Simulation summary

Task: estimate the GGA-PBE result for NiTiGe$_2$Si$_2$ [C2, monoclinic] (remark: doubtful: it includes the strain energy of another functional's geometry).
Answer: formation energy -0.09 eV/atom

Task: estimate the SevenNet-l3i5 (machine-learned potential) result for NiAs-type NiTe [P6$_3$/mmc, hexagonal] ((0001) plane strained biaxially by -1.5%).
Answer: lowest ω$_{opt}$(Γ) (< 0 if imaginary) 41.05 cm-1

Task: estimate the RPBE result for Hf$_2$ScLaO$_7$ [C2, monoclinic] (remark: doubtful: it includes the strain energy of another functional's geometry).
Answer: formation energy -3.31 eV/atom

Task: estimate the PET-OMat-S (machine-learned potential) result for Bi$_4$ReMnSr$_2$ [I$\bar{4}$m2, tetragonal].
Answer: formation energy -0.07 eV/atom